Relaxed structures from a DFT study of OH adsorbed on bare tetragonal W2N(001), of the β-Mo2N type

They can include metastable forms and reference structures, such as a clean host or a free molecule. Learned potentials proposed many of the starting structures, and made any amorphous part.

A slab (1 H, 32 N, 1 O and 64 W atoms), relaxed in r2SCAN+rVV10 with the first 48 atoms held:
98
Lattice="12.1025 0 0 0 12.1025 0 0 0 23" pbc="T T F"
W 3.026 0 5
W 9.077 0 5
W 0 3.026 5
W 6.051 3.026 5
W 3.026 6.051 5
W 9.077 6.051 5
W 0 9.077 5
W 6.051 9.077 5
N 4.538 1.513 5.143
N 10.59 1.513 5.143
N 1.513 4.538 5.143
N 7.564 4.538 5.143
N 4.538 7.564 5.143
N 10.59 7.564 5.143
N 1.513 10.59 5.143
N 7.564 10.59 5.143
W 0 0 5.286
W 6.051 0 5.286
W 3.026 3.026 5.286
W 9.077 3.026 5.286
W 0 6.051 5.286
W 6.051 6.051 5.286
W 3.026 9.077 5.286
W 9.077 9.077 5.286
W 1.513 1.513 6.96
W 7.564 1.513 6.96
W 4.538 4.538 6.96
W 10.59 4.538 6.96
W 1.513 7.564 6.96
W 7.564 7.564 6.96
W 4.538 10.59 6.96
W 10.59 10.59 6.96
N 3.026 0 7.103
N 9.077 0 7.103
N 0 3.026 7.103
N 6.051 3.026 7.103
N 3.026 6.051 7.103
N 9.077 6.051 7.103
N 0 9.077 7.103
N 6.051 9.077 7.103
W 4.538 1.513 7.246
W 10.59 1.513 7.246
W 1.513 4.538 7.246
W 7.564 4.538 7.246
W 4.538 7.564 7.246
W 10.59 7.564 7.246
W 1.513 10.59 7.246
W 7.564 10.59 7.246
W 0.03 0.026 9.085
N 7.556 1.517 9.068
W 3.003 2.974 9.095
W 9.067 3.047 9.117
N 4.51 4.493 9.063
N 10.601 4.526 9.056
W 6.042 6.035 9.139
W 12.086 6.061 9.099
N 1.508 7.559 9.065
N 7.553 7.566 9.076
W 3.01 9.11 9.147
W 9.094 9.086 9.136
N 10.616 10.617 9.07
N 4.429 10.69 9.132
W 6.008 0.01 9.156
W 2.831 0.152 9.159
W 9.083 0.001 9.327
W 0.064 2.958 9.3
W 6.062 3.04 9.344
W 9.065 6.047 9.327
W 3.036 6.06 9.322
W 0.005 9.079 9.329
W 6.063 9.078 9.308
W 10.596 1.521 10.946
W 1.496 4.539 10.937
W 1.483 1.55 11.016
W 7.579 4.537 10.97
W 10.589 4.516 11.047
W 10.606 7.54 10.963
W 4.538 7.611 10.985
W 1.469 10.571 11.019
W 7.549 10.579 10.977
W 7.585 1.464 11.065
W 4.532 1.555 11.094
W 4.57 4.632 11.064
W 1.544 7.615 11.071
W 7.572 7.567 11.071
W 4.712 10.463 11.127
W 10.582 10.52 11.077
N 12.054 0.029 11.244
N 3.067 12.067 11.184
N 9.064 3.026 11.338
N 2.992 3.101 11.254
N 0.001 6.061 11.296
N 6.076 6.088 11.365
N 3.039 9.087 11.366
N 9.07 9.054 11.354
N 6.11 12.088 11.363
O 4.696 1.66 13.049
H 4.073 2.258 13.475

A slab (1 H, 32 N, 1 O and 64 W atoms), relaxed in r2SCAN+rVV10 with the first 48 atoms held:
98
Lattice="12.1025 0 0 0 12.1025 0 0 0 23" pbc="T T F"
W 3.026 0 5
W 9.077 0 5
W 0 3.026 5
W 6.051 3.026 5
W 3.026 6.051 5
W 9.077 6.051 5
W 0 9.077 5
W 6.051 9.077 5
N 4.538 1.513 5.143
N 10.59 1.513 5.143
N 1.513 4.538 5.143
N 7.564 4.538 5.143
N 4.538 7.564 5.143
N 10.59 7.564 5.143
N 1.513 10.59 5.143
N 7.564 10.59 5.143
W 0 0 5.286
W 6.051 0 5.286
W 3.026 3.026 5.286
W 9.077 3.026 5.286
W 0 6.051 5.286
W 6.051 6.051 5.286
W 3.026 9.077 5.286
W 9.077 9.077 5.286
W 1.513 1.513 6.96
W 7.564 1.513 6.96
W 4.538 4.538 6.96
W 10.59 4.538 6.96
W 1.513 7.564 6.96
W 7.564 7.564 6.96
W 4.538 10.59 6.96
W 10.59 10.59 6.96
N 3.026 0 7.103
N 9.077 0 7.103
N 0 3.026 7.103
N 6.051 3.026 7.103
N 3.026 6.051 7.103
N 9.077 6.051 7.103
N 0 9.077 7.103
N 6.051 9.077 7.103
W 4.538 1.513 7.246
W 10.59 1.513 7.246
W 1.513 4.538 7.246
W 7.564 4.538 7.246
W 4.538 7.564 7.246
W 10.59 7.564 7.246
W 1.513 10.59 7.246
W 7.564 10.59 7.246
W 0.007 0.001 9.139
N 1.517 1.51 9.079
N 7.564 1.512 9.067
W 3.024 3.019 9.147
N 4.541 4.542 9.075
N 10.585 4.534 9.08
W 12.098 6.047 9.142
W 6.052 6.059 9.139
N 1.52 7.572 9.082
N 7.561 7.568 9.079
W 9.07 9.076 9.147
N 4.551 10.602 9.052
N 10.593 10.593 9.075
W 6.049 12.1 9.074
W 9.069 3.017 9.151
W 3.049 9.101 9.161
W 0.006 3.033 9.343
W 6.041 3.016 9.336
W 3.019 6.047 9.339
W 9.084 6.057 9.343
W 12.099 9.071 9.339
W 9.068 12.093 9.336
W 6.034 9.089 9.363
W 3.037 12.086 9.363
W 4.59 1.524 10.967
W 10.61 1.503 10.975
W 1.516 4.537 10.983
W 7.554 4.559 10.975
W 4.53 7.519 10.972
W 10.588 7.568 10.983
W 1.468 10.581 10.972
W 7.575 10.642 10.967
W 1.511 1.519 11.084
W 7.618 1.567 11.078
W 4.526 4.511 11.08
W 10.587 4.536 11.083
W 1.485 7.536 11.084
W 7.571 7.562 11.084
W 10.563 10.578 11.08
W 4.448 10.499 11.194
N 6.044 12.096 11.214
N 3.023 3.013 11.365
N 9.095 3.044 11.374
N 6.042 6.043 11.353
N 12.087 6.036 11.364
N 2.963 9.015 11.368
N 9.064 9.075 11.365
N 12.094 12.093 11.353
O 4.579 10.626 13.119
H 4.016 10.061 13.656

A slab (1 H, 32 N, 1 O and 64 W atoms), relaxed in r2SCAN+rVV10 with the first 48 atoms held:
98
Lattice="12.1025 0 0 0 12.1025 0 0 0 23" pbc="T T F"
W 3.026 0 5
W 9.077 0 5
W 0 3.026 5
W 6.051 3.026 5
W 3.026 6.051 5
W 9.077 6.051 5
W 0 9.077 5
W 6.051 9.077 5
N 4.538 1.513 5.143
N 10.59 1.513 5.143
N 1.513 4.538 5.143
N 7.564 4.538 5.143
N 4.538 7.564 5.143
N 10.59 7.564 5.143
N 1.513 10.59 5.143
N 7.564 10.59 5.143
W 0 0 5.286
W 6.051 0 5.286
W 3.026 3.026 5.286
W 9.077 3.026 5.286
W 0 6.051 5.286
W 6.051 6.051 5.286
W 3.026 9.077 5.286
W 9.077 9.077 5.286
W 1.513 1.513 6.96
W 7.564 1.513 6.96
W 4.538 4.538 6.96
W 10.59 4.538 6.96
W 1.513 7.564 6.96
W 7.564 7.564 6.96
W 4.538 10.59 6.96
W 10.59 10.59 6.96
N 3.026 0 7.103
N 9.077 0 7.103
N 0 3.026 7.103
N 6.051 3.026 7.103
N 3.026 6.051 7.103
N 9.077 6.051 7.103
N 0 9.077 7.103
N 6.051 9.077 7.103
W 4.538 1.513 7.246
W 10.59 1.513 7.246
W 1.513 4.538 7.246
W 7.564 4.538 7.246
W 4.538 7.564 7.246
W 10.59 7.564 7.246
W 1.513 10.59 7.246
W 7.564 10.59 7.246
N 4.536 10.592 9.047
W 0.011 0 9.144
N 1.519 1.508 9.08
N 7.563 1.513 9.069
W 3.026 3.015 9.145
W 9.075 3.024 9.148
N 4.539 4.539 9.074
N 10.589 4.538 9.082
W 0.001 6.053 9.147
W 6.055 6.062 9.141
N 1.512 7.565 9.07
N 7.559 7.57 9.081
W 3.03 9.084 9.099
W 9.066 9.073 9.141
N 10.59 10.59 9.074
W 6.045 12.099 9.094
W 9.08 0.002 9.335
W 0.001 3.025 9.344
W 6.05 3.027 9.337
W 3.023 6.048 9.336
W 9.076 6.053 9.345
W 12.101 9.078 9.337
W 6.025 9.103 9.367
W 3.049 12.078 9.372
W 4.574 1.536 10.969
W 10.604 1.506 10.979
W 1.519 4.525 10.979
W 7.557 4.555 10.979
W 4.507 7.542 10.97
W 10.575 7.57 10.979
W 1.488 10.556 10.97
W 7.585 10.623 10.97
W 1.513 1.514 11.085
W 7.61 1.556 11.076
W 4.534 4.54 11.078
W 10.588 4.54 11.084
W 1.472 7.521 11.076
W 7.556 7.575 11.087
W 10.587 10.594 11.078
W 4.54 10.581 11.212
N 6.071 0.022 11.253
N 3 9.054 11.263
N 3.031 3.021 11.361
N 9.093 3.042 11.372
N 12.087 6.035 11.371
N 6.045 6.054 11.352
N 9.075 9.084 11.353
N 0.005 12.098 11.36
O 4.465 10.666 13.137
H 5.07 10.143 13.67

A slab (1 H, 32 N, 1 O and 64 W atoms), relaxed in r2SCAN+rVV10 with the first 48 atoms held:
98
Lattice="12.1025 0 0 0 12.1025 0 0 0 23" pbc="T T F"
W 3.026 0 5
W 9.077 0 5
W 0 3.026 5
W 6.051 3.026 5
W 3.026 6.051 5
W 9.077 6.051 5
W 0 9.077 5
W 6.051 9.077 5
N 4.538 1.513 5.143
N 10.59 1.513 5.143
N 1.513 4.538 5.143
N 7.564 4.538 5.143
N 4.538 7.564 5.143
N 10.59 7.564 5.143
N 1.513 10.59 5.143
N 7.564 10.59 5.143
W 0 0 5.286
W 6.051 0 5.286
W 3.026 3.026 5.286
W 9.077 3.026 5.286
W 0 6.051 5.286
W 6.051 6.051 5.286
W 3.026 9.077 5.286
W 9.077 9.077 5.286
W 1.513 1.513 6.96
W 7.564 1.513 6.96
W 4.538 4.538 6.96
W 10.59 4.538 6.96
W 1.513 7.564 6.96
W 7.564 7.564 6.96
W 4.538 10.59 6.96
W 10.59 10.59 6.96
N 3.026 0 7.103
N 9.077 0 7.103
N 0 3.026 7.103
N 6.051 3.026 7.103
N 3.026 6.051 7.103
N 9.077 6.051 7.103
N 0 9.077 7.103
N 6.051 9.077 7.103
W 4.538 1.513 7.246
W 10.59 1.513 7.246
W 1.513 4.538 7.246
W 7.564 4.538 7.246
W 4.538 7.564 7.246
W 10.59 7.564 7.246
W 1.513 10.59 7.246
W 7.564 10.59 7.246
N 10.596 4.511 9.049
W 5.983 5.981 8.987
W 6.033 12.091 9.041
W 0.028 0.035 9.08
W 2.798 0.114 9.14
N 7.567 1.482 9.092
W 3.033 2.991 9.082
W 9.062 3.009 9.141
W 12.093 6.07 9.074
N 1.55 7.534 9.062
N 7.513 7.543 9.102
W 3 9.148 9.143
N 10.619 10.596 9.076
N 4.432 10.706 9.117
W 5.98 3.085 9.169
W 3.075 5.984 9.239
W 9.09 9.074 9.151
W 0.058 2.947 9.293
W 9.094 6.068 9.306
W 0.002 9.065 9.308
W 6.108 9.095 9.298
W 9.09 0.001 9.351
W 1.559 4.521 10.879
W 4.514 7.52 10.877
W 10.668 7.535 10.938
W 1.503 1.52 10.989
W 4.592 1.531 11.031
W 10.569 1.514 10.956
W 4.677 4.388 10.971
W 10.659 4.539 11.021
W 7.593 4.724 10.971
W 1.562 7.578 11.047
W 1.488 10.576 11.004
W 7.491 10.567 10.974
W 7.444 1.918 11.09
N 6.002 6.101 11.072
W 7.745 7.644 11.116
W 4.638 10.341 11.108
W 10.629 10.546 11.075
N 2.979 3.053 11.224
N 3.097 12.044 11.192
N 6.083 12.072 11.182
N 12.072 0.044 11.25
N 0.046 6.055 11.302
N 9.141 3.129 11.361
N 3.006 9.029 11.387
N 9.179 9.115 11.39
N 5.752 2.696 12.061
O 8.035 6.13 12.637
H 7.302 6.127 13.267

A slab (1 H, 32 N, 1 O and 64 W atoms), relaxed in r2SCAN+rVV10 with the first 48 atoms held:
98
Lattice="12.1025 0 0 0 12.1025 0 0 0 23" pbc="T T F"
W 3.026 0 5
W 9.077 0 5
W 0 3.026 5
W 6.051 3.026 5
W 3.026 6.051 5
W 9.077 6.051 5
W 0 9.077 5
W 6.051 9.077 5
N 4.538 1.513 5.143
N 10.59 1.513 5.143
N 1.513 4.538 5.143
N 7.564 4.538 5.143
N 4.538 7.564 5.143
N 10.59 7.564 5.143
N 1.513 10.59 5.143
N 7.564 10.59 5.143
W 0 0 5.286
W 6.051 0 5.286
W 3.026 3.026 5.286
W 9.077 3.026 5.286
W 0 6.051 5.286
W 6.051 6.051 5.286
W 3.026 9.077 5.286
W 9.077 9.077 5.286
W 1.513 1.513 6.96
W 7.564 1.513 6.96
W 4.538 4.538 6.96
W 10.59 4.538 6.96
W 1.513 7.564 6.96
W 7.564 7.564 6.96
W 4.538 10.59 6.96
W 10.59 10.59 6.96
N 3.026 0 7.103
N 9.077 0 7.103
N 0 3.026 7.103
N 6.051 3.026 7.103
N 3.026 6.051 7.103
N 9.077 6.051 7.103
N 0 9.077 7.103
N 6.051 9.077 7.103
W 4.538 1.513 7.246
W 10.59 1.513 7.246
W 1.513 4.538 7.246
W 7.564 4.538 7.246
W 4.538 7.564 7.246
W 10.59 7.564 7.246
W 1.513 10.59 7.246
W 7.564 10.59 7.246
W 9.053 3.018 8.958
W 3.016 9.094 9.036
W 0.042 0.038 9.067
W 5.996 0.053 9.081
N 7.494 1.612 9.113
W 3.038 3.009 9.095
N 10.6 4.511 9.073
W 0.003 6.024 9.133
W 6.021 5.998 9.086
N 1.527 7.528 9.057
N 7.531 7.547 9.061
W 9.071 9.084 9.12
N 4.443 10.649 9.127
N 10.597 10.621 9.063
W 2.877 0.161 9.171
W 5.872 3.17 9.172
W 9.131 0.052 9.287
W 0.027 2.983 9.315
W 3.078 5.995 9.305
W 9.036 6.041 9.303
W 6 9.028 9.291
W 0.007 9.104 9.293
W 10.559 1.52 10.932
W 1.53 4.511 10.926
W 4.491 7.574 10.941
W 10.579 7.617 10.904
W 7.488 10.676 10.905
W 4.649 1.403 11.043
W 1.479 1.547 10.991
N 9.088 2.97 11.044
W 4.519 4.578 11.007
W 7.693 4.569 11.011
W 1.423 7.609 11.043
W 1.497 10.535 10.995
W 7.456 1.22 11.142
W 10.547 4.69 11.107
W 7.566 7.608 11.052
W 10.604 10.565 11.057
N 12.081 0.026 11.225
N 3.018 3.039 11.222
N 6.12 2.986 11.244
N 3.038 9.076 11.184
W 4.842 10.683 11.152
N 6.027 6.101 11.257
N 9.051 9.119 11.319
N 3.078 12.048 11.252
N 0 6.089 11.358
N 6.039 0.014 11.982
O 9.143 4.948 12.705
H 9.158 4.2 13.316

A slab (1 H, 32 N, 1 O and 64 W atoms), relaxed in r2SCAN+rVV10 with the first 48 atoms held:
98
Lattice="12.1025 0 0 0 12.1025 0 0 0 23" pbc="T T F"
W 3.026 0 5
W 9.077 0 5
W 0 3.026 5
W 6.051 3.026 5
W 3.026 6.051 5
W 9.077 6.051 5
W 0 9.077 5
W 6.051 9.077 5
N 4.538 1.513 5.143
N 10.59 1.513 5.143
N 1.513 4.538 5.143
N 7.564 4.538 5.143
N 4.538 7.564 5.143
N 10.59 7.564 5.143
N 1.513 10.59 5.143
N 7.564 10.59 5.143
W 0 0 5.286
W 6.051 0 5.286
W 3.026 3.026 5.286
W 9.077 3.026 5.286
W 0 6.051 5.286
W 6.051 6.051 5.286
W 3.026 9.077 5.286
W 9.077 9.077 5.286
W 1.513 1.513 6.96
W 7.564 1.513 6.96
W 4.538 4.538 6.96
W 10.59 4.538 6.96
W 1.513 7.564 6.96
W 7.564 7.564 6.96
W 4.538 10.59 6.96
W 10.59 10.59 6.96
N 3.026 0 7.103
N 9.077 0 7.103
N 0 3.026 7.103
N 6.051 3.026 7.103
N 3.026 6.051 7.103
N 9.077 6.051 7.103
N 0 9.077 7.103
N 6.051 9.077 7.103
W 4.538 1.513 7.246
W 10.59 1.513 7.246
W 1.513 4.538 7.246
W 7.564 4.538 7.246
W 4.538 7.564 7.246
W 10.59 7.564 7.246
W 1.513 10.59 7.246
W 7.564 10.59 7.246
W 9.081 3.039 9.017
N 10.58 4.524 9.042
W 0.029 0.033 9.077
N 7.572 1.517 9.07
W 2.99 2.988 9.071
N 4.506 4.506 9.069
W 6.048 6.041 9.143
W 12.065 6.034 9.136
N 1.507 7.56 9.079
N 7.56 7.568 9.079
W 9.093 9.081 9.139
N 10.62 10.616 9.068
N 4.456 10.685 9.146
W 6.027 0.014 9.169
W 2.843 0.172 9.166
W 3.023 9.116 9.154
W 9.09 0.013 9.322
W 0.043 2.989 9.323
W 6.08 3.054 9.317
W 3.023 6.047 9.324
W 9.086 6.051 9.343
W 6.052 9.066 9.303
W 12.094 9.064 9.322
W 10.55 1.51 10.931
W 1.541 4.534 10.94
W 7.57 4.472 10.944
W 1.465 1.55 10.998
W 4.535 1.544 10.998
W 4.528 7.587 10.978
W 10.599 7.596 10.956
W 1.481 10.579 11.008
W 7.534 10.576 10.973
W 7.441 1.435 11.078
W 4.625 4.569 11.071
W 1.548 7.634 11.077
W 7.554 7.568 11.075
W 4.693 10.417 11.141
W 10.573 10.558 11.07
N 12.058 0.033 11.243
N 9.081 3.029 11.151
N 3.006 3.071 11.23
W 10.702 4.63 11.163
N 3.072 12.056 11.219
N 0.065 6.131 11.342
N 6.081 6.074 11.365
N 3.045 9.076 11.395
N 9.063 9.07 11.359
N 6.031 12.052 11.411
O 10.538 4.506 13.083
H 11.08 5.075 13.638

A slab (32 N and 64 W atoms), relaxed in r2SCAN+rVV10 with the first 48 atoms held:
96
Lattice="12.1025 0 0 0 12.1025 0 0 0 23" pbc="T T F"
W 3.026 0 5
W 9.077 0 5
W 0 3.026 5
W 6.051 3.026 5
W 3.026 6.051 5
W 9.077 6.051 5
W 0 9.077 5
W 6.051 9.077 5
N 4.538 1.513 5.143
N 10.59 1.513 5.143
N 1.513 4.538 5.143
N 7.564 4.538 5.143
N 4.538 7.564 5.143
N 10.59 7.564 5.143
N 1.513 10.59 5.143
N 7.564 10.59 5.143
W 0 0 5.286
W 6.051 0 5.286
W 3.026 3.026 5.286
W 9.077 3.026 5.286
W 0 6.051 5.286
W 6.051 6.051 5.286
W 3.026 9.077 5.286
W 9.077 9.077 5.286
W 1.513 1.513 6.96
W 7.564 1.513 6.96
W 4.538 4.538 6.96
W 10.59 4.538 6.96
W 1.513 7.564 6.96
W 7.564 7.564 6.96
W 4.538 10.59 6.96
W 10.59 10.59 6.96
N 3.026 0 7.103
N 9.077 0 7.103
N 0 3.026 7.103
N 6.051 3.026 7.103
N 3.026 6.051 7.103
N 9.077 6.051 7.103
N 0 9.077 7.103
N 6.051 9.077 7.103
W 4.538 1.513 7.246
W 10.59 1.513 7.246
W 1.513 4.538 7.246
W 7.564 4.538 7.246
W 4.538 7.564 7.246
W 10.59 7.564 7.246
W 1.513 10.59 7.246
W 7.564 10.59 7.246
W 6.011 6.025 9.042
W 0.025 0.025 9.076
W 2.794 0.118 9.141
N 7.574 1.494 9.072
W 3.033 3.007 9.087
W 9.091 2.983 9.121
N 10.608 4.514 9.057
W 12.089 6.063 9.081
N 1.56 7.534 9.065
N 7.532 7.551 9.064
W 9.097 9.07 9.136
N 10.628 10.589 9.068
N 4.449 10.701 9.123
W 6.041 12.088 9.059
W 5.995 3.109 9.181
W 3.016 9.135 9.156
W 0.054 2.947 9.301
W 3.065 5.998 9.254
W 9.098 6.093 9.305
W 0 9.062 9.315
W 6.076 9.101 9.297
W 9.094 12.095 9.331
W 10.568 1.511 10.948
W 1.548 4.517 10.886
W 7.561 4.583 10.874
W 4.551 7.506 10.911
W 1.49 1.515 10.986
W 4.582 1.545 11.015
W 4.697 4.404 11
W 10.586 4.572 11.036
W 10.624 7.527 10.964
W 1.488 10.578 11.004
W 7.503 10.607 10.966
W 7.396 1.792 11.07
W 1.529 7.582 11.054
W 7.63 7.661 11.057
W 4.608 10.342 11.124
W 10.583 10.536 11.07
N 12.064 0.023 11.239
N 2.972 3.057 11.228
N 6.084 6.074 11.197
N 3.111 12.042 11.192
N 6.075 12.07 11.211
N 9.088 3.08 11.323
N 0.024 6.046 11.3
N 3.008 8.994 11.402
N 9.116 9.083 11.361
N 5.731 2.72 12.058

A slab (1 H, 32 N, 1 O and 64 W atoms), relaxed in rev-vdW-DF2 with the first 48 atoms held:
98
Lattice="12.1522 0 0 0 12.1522 0 0 0 23.0943" pbc="T T F"
W 3.038 0 5.02
W 9.114 0 5.02
W 0 3.038 5.02
W 6.076 3.038 5.02
W 3.038 6.076 5.02
W 9.114 6.076 5.02
W 0 9.114 5.02
W 6.076 9.114 5.02
N 4.557 1.519 5.164
N 10.633 1.519 5.164
N 1.519 4.557 5.164
N 7.595 4.557 5.164
N 4.557 7.595 5.164
N 10.633 7.595 5.164
N 1.519 10.633 5.164
N 7.595 10.633 5.164
W 0 0 5.308
W 6.076 0 5.308
W 3.038 3.038 5.308
W 9.114 3.038 5.308
W 0 6.076 5.308
W 6.076 6.076 5.308
W 3.038 9.114 5.308
W 9.114 9.114 5.308
W 1.519 1.519 6.989
W 7.595 1.519 6.989
W 4.557 4.557 6.989
W 10.633 4.557 6.989
W 1.519 7.595 6.989
W 7.595 7.595 6.989
W 4.557 10.633 6.989
W 10.633 10.633 6.989
N 3.038 0 7.132
N 9.114 0 7.132
N 0 3.038 7.132
N 6.076 3.038 7.132
N 3.038 6.076 7.132
N 9.114 6.076 7.132
N 0 9.114 7.132
N 6.076 9.114 7.132
W 4.557 1.519 7.276
W 10.633 1.519 7.276
W 1.519 4.557 7.276
W 7.595 4.557 7.276
W 4.557 7.595 7.276
W 10.633 7.595 7.276
W 1.519 10.633 7.276
W 7.595 10.633 7.276
W 6.005 6.009 9.031
W 0.024 0.025 9.123
N 7.598 1.499 9.13
W 3.047 3.003 9.121
N 10.642 4.537 9.091
W 12.143 6.095 9.119
N 1.56 7.568 9.103
N 7.546 7.58 9.14
N 10.66 10.637 9.114
W 6.058 12.135 9.101
W 2.808 0.125 9.176
W 9.104 3.02 9.18
W 6.004 3.103 9.21
W 9.124 9.113 9.19
W 3.013 9.189 9.185
N 4.45 10.753 9.156
W 0.06 2.958 9.341
W 3.091 6.011 9.285
W 9.136 6.099 9.349
W 6.124 9.132 9.35
W 9.121 -0.001 9.387
W 0.004 9.105 9.355
W 1.564 4.546 10.943
W 4.538 7.551 10.945
W 1.494 1.528 11.05
W 10.614 1.524 11.016
W 4.687 4.403 11.036
W 7.626 4.734 11.021
W 10.712 7.576 11.004
W 7.532 10.623 11.037
W 4.607 1.529 11.09
W 7.461 1.9 11.141
W 10.692 4.556 11.076
N 6.025 6.115 11.119
W 1.566 7.603 11.1
W 1.503 10.628 11.075
W 10.652 10.595 11.126
W 7.766 7.65 11.169
W 4.627 10.403 11.166
N 3.103 12.092 11.224
N 6.118 12.122 11.249
N 12.114 0.033 11.291
N 2.987 3.059 11.258
N 0.039 6.076 11.343
N 9.164 3.127 11.398
N 3.015 9.056 11.438
N 9.194 9.14 11.428
N 5.776 2.736 12.094
O 8.059 6.153 12.704
H 7.322 6.146 13.346

A slab (1 H, 32 N, 1 O and 64 W atoms), relaxed in vdW-DF2 with the first 48 atoms held:
98
Lattice="12.4571 0 0 0 12.4571 0 0 0 23.6739" pbc="T T F"
W 3.115 0 5.146
W 9.343 0 5.146
W 0 3.115 5.146
W 6.228 3.115 5.146
W 3.115 6.228 5.146
W 9.343 6.228 5.146
W 0 9.343 5.146
W 6.228 9.343 5.146
N 4.671 1.557 5.294
N 10.9 1.557 5.294
N 1.557 4.671 5.294
N 7.786 4.671 5.294
N 4.671 7.786 5.294
N 10.9 7.786 5.294
N 1.557 10.9 5.294
N 7.786 10.9 5.294
W 0 0 5.441
W 6.228 0 5.441
W 3.115 3.115 5.441
W 9.343 3.115 5.441
W 0 6.228 5.441
W 6.228 6.228 5.441
W 3.115 9.343 5.441
W 9.343 9.343 5.441
W 1.557 1.557 7.164
W 7.786 1.557 7.164
W 4.671 4.671 7.164
W 10.9 4.671 7.164
W 1.557 7.786 7.164
W 7.786 7.786 7.164
W 4.671 10.9 7.164
W 10.9 10.9 7.164
N 3.115 0 7.311
N 9.343 0 7.311
N 0 3.115 7.311
N 6.228 3.115 7.311
N 3.115 6.228 7.311
N 9.343 6.228 7.311
N 0 9.343 7.311
N 6.228 9.343 7.311
W 4.671 1.557 7.458
W 10.9 1.557 7.458
W 1.557 4.671 7.458
W 7.786 4.671 7.458
W 4.671 7.786 7.458
W 10.9 7.786 7.458
W 1.557 10.9 7.458
W 7.786 10.9 7.458
W 6.148 6.152 9.206
W 0.037 0.037 9.348
W 3.085 3.058 9.28
N 10.89 4.683 9.311
W 12.454 6.277 9.316
N 1.527 7.837 9.334
W 6.209 12.415 9.301
W 2.852 0.128 9.416
W 9.388 3.112 9.355
N 7.734 7.739 9.393
W 9.4 9.353 9.412
W 3.037 9.457 9.392
N 4.554 11.02 9.356
N 10.88 10.951 9.365
N 7.768 1.53 9.464
W 6.062 3.158 9.512
W 0.069 3.011 9.605
W 3.169 6.131 9.555
W 9.427 6.319 9.608
W 6.337 9.323 9.583
W 0.02 9.381 9.654
W 9.342 0.055 9.751
W 1.567 4.636 11.222
W 4.599 4.662 11.184
W 4.683 7.759 11.194
W 10.898 1.516 11.327
W 1.54 1.61 11.33
W 10.985 4.698 11.346
W 7.796 4.907 11.282
W 11.021 7.73 11.297
W 7.685 10.813 11.304
N 6.118 6.22 11.361
W 1.639 7.757 11.38
W 4.648 10.549 11.4
W 1.526 10.913 11.387
W 10.934 10.852 11.443
N 6.133 12.084 11.422
N 3.202 0.013 11.471
W 4.772 1.656 11.521
W 7.724 2.184 11.529
N 3.106 3.13 11.525
W 8.024 7.928 11.462
N 12.449 0.042 11.588
N 0.076 6.224 11.612
N 9.543 3.261 11.669
N 3.028 9.21 11.772
N 9.518 9.367 11.757
N 6.191 2.075 12.709
O 8.218 6.364 12.988
H 7.482 6.376 13.626

A slab (1 H, 32 N, 1 O and 64 W atoms), relaxed in RPBE with the first 48 atoms held:
98
Lattice="12.2417 0 0 0 12.2417 0 0 0 23.2645" pbc="T T F"
W 3.061 0 5.057
W 9.181 0 5.057
W 0 3.061 5.057
W 6.121 3.061 5.057
W 3.061 6.121 5.057
W 9.181 6.121 5.057
W 0 9.181 5.057
W 6.121 9.181 5.057
N 4.59 1.53 5.202
N 10.712 1.53 5.202
N 1.53 4.59 5.202
N 7.651 4.59 5.202
N 4.59 7.651 5.202
N 10.712 7.651 5.202
N 1.53 10.712 5.202
N 7.651 10.712 5.202
W 0 0 5.347
W 6.121 0 5.347
W 3.061 3.061 5.347
W 9.181 3.061 5.347
W 0 6.121 5.347
W 6.121 6.121 5.347
W 3.061 9.181 5.347
W 9.181 9.181 5.347
W 1.53 1.53 7.04
W 7.651 1.53 7.04
W 4.59 4.59 7.04
W 10.712 4.59 7.04
W 1.53 7.651 7.04
W 7.651 7.651 7.04
W 4.59 10.712 7.04
W 10.712 10.712 7.04
N 3.061 0 7.185
N 9.181 0 7.185
N 0 3.061 7.185
N 6.121 3.061 7.185
N 3.061 6.121 7.185
N 9.181 6.121 7.185
N 0 9.181 7.185
N 6.121 9.181 7.185
W 4.59 1.53 7.329
W 10.712 1.53 7.329
W 1.53 4.59 7.329
W 7.651 4.59 7.329
W 4.59 7.651 7.329
W 10.712 7.651 7.329
W 1.53 10.712 7.329
W 7.651 10.712 7.329
W 6.051 6.051 9.105
W 0.023 0.022 9.202
W 2.829 0.116 9.246
N 7.662 1.508 9.204
W 3.066 3.022 9.195
N 10.72 4.574 9.156
W 12.233 6.142 9.196
N 1.571 7.63 9.171
N 7.603 7.637 9.211
N 10.737 10.713 9.183
N 4.485 10.834 9.224
W 6.106 12.227 9.172
W 9.17 3.045 9.255
W 6.047 3.13 9.276
W 3.109 6.049 9.35
W 9.196 9.181 9.264
W 3.022 9.263 9.259
W 0.061 2.977 9.409
W 9.2 6.144 9.421
W 0.005 9.174 9.425
W 6.182 9.196 9.417
W 9.188 0.003 9.466
W 1.573 4.576 11.014
W 4.576 7.598 11.009
W 1.513 1.534 11.12
W 10.696 1.536 11.092
W 4.724 4.417 11.1
W 10.771 4.586 11.147
W 7.68 4.783 11.104
W 10.799 7.625 11.073
W 1.519 10.713 11.146
W 7.578 10.7 11.108
W 4.651 1.536 11.171
W 7.515 1.937 11.223
N 6.059 6.152 11.213
W 1.579 7.646 11.175
W 7.838 7.724 11.249
W 4.642 10.445 11.232
W 10.729 10.669 11.203
N 3.125 12.187 11.328
N 6.15 12.182 11.336
N 12.204 0.037 11.396
N 3.004 3.086 11.354
N 9.236 3.154 11.499
N 0.035 6.115 11.453
N 3.027 9.1 11.548
N 9.273 9.21 11.531
N 5.816 2.691 12.228
O 8.117 6.232 12.82
H 7.356 6.232 13.429
